First-principles data

r2SCAN predicts that FeAl6Si2 in P-62m, No. 189 has a formation energy of -0.02 eV per atom. r2SCAN+rVV10 gives K3NdAc2Te6 in C2/m, No. 12 a distance to the next valence band of 0.00 eV. r2SCAN gives Ba2Mg12Al5 in R-3m, No. 166 a states at the Fermi level per eV per atom of its element (Ba 5d) of 0.54 and a states at the Fermi level per eV per atom of its element (Al 3p) of 0.41. r2SCAN+rVV10 gives C7H11MnN2O4P in P2_1, No. 4 a mean spins with what they induce (Mn) of 5 μB.